HfZr2Zn3 (P4/mmm), (101) surface, 12.4 Å film; mBEEF (remark: doubtful: it includes the strain energy of another functional's geometry); specific surface energy 1.95 J m-2
MgHfZn₁₁ (P1̄), aluminum dopant on a zinc site (next to 10 Zn), 1 out of 22; optB88-vdW (remark: doubtful: it includes the strain energy of another functional's geometry); substitutional energy 0.14 eV
NdSBr (010) surface (P2₁/c), 7.0 Å thick; DFT-PBEsol; largest single-site spin moment (m_max) 3.081 μB
ordered Sn₀.₅Ge₀.₂₅Si₀.₂₅ (Pm), aluminum dopant on a tin site (site 4 of 6), 1 out of 12; DFT-HSE06; DOS near E_F (about ±0.4 eV) 0.117 states/eV per atom
NiAs-type magnesium telluride; DD-RSH-CAM; calculated widest band gap in the vicinity of the Fermi level 1.600 eV; calculated HOMO-LUMO gap 1.600 eV; vs experiment: MgTe (phase not stated): band gap 3.5 eV (approximate value)
In₅N₂AsSb₂ (010) surface (Cm), 6.0 Å thick; N12; conduction band minimum below the vacuum level 4.04 eV
Ta₂PdS₆ (C2/m); PBEsol+DMFT; maximum PM-phase persistent d-shell moment 0.005 μB; largest instantaneous d-electron local moment 0.850 μB
L21-TiNi₂Al; DFT-PBEsol; DOS near E_F (about ±0.4 eV) 0.770 states/eV per atom
WMoSTe3 (Cm), I substituting for Te (site 1 of 3), 1 in 12; DFT-r2SCAN (remark: doubtful: it includes the strain energy of another functional's geometry); substitutional energy 0.69 eV
RhTeBr (P2₁/m), nanosheet, 4 layers thick; HSE12s; calculated band-gap energy 1.09 eV
WIr₂Ga (110) surface (P4/mmm), 10.0 Å thick; DFT-PBEsol; calculated band-gap energy 0.00 eV
CdNiF₄ (010) surface (Cmmm), 10.4 Å thick; LDA+U; ionisation energy 7.66 eV